DFT results

[RPBE on r2SCAN geometries] NbN (space group P-6m2), interstitial Pt (remark: not checked against measurements; it pushes an atom of N off its site): E_sol(Pt) vs. bulk Pt = 10.73 eV
[r2SCAN meta-GGA] pentatitanium trisilicide (space group No. 193), Feᵢ (remark: not checked against measurements): E_sol(Fe) vs. bulk Fe = 1.56 eV